First-principles data

Within r2SCAN on r2SCAN+rVV10 geometries, a surface Ge atom (bonded to H and 2 Ge, and to O of the adsorbate; level with the adsorbate-free surface's top heavy atom) beside reacted MoO2Cl2 (inserted into a surface Ge-Ge bond) on H/Ge(100)-(2×1) (1 ML, one H per dimer atom) (surface concentration Γ = 0.78 nm⁻²) (remark: other products may be lower) is found to have an atoms-in-molecules (AIM) charge on Ge in the ground state of 0.84 e and an atoms-in-molecules (AIM) charge on Ge with the core vacancy present and its charge counted of 0.74 e.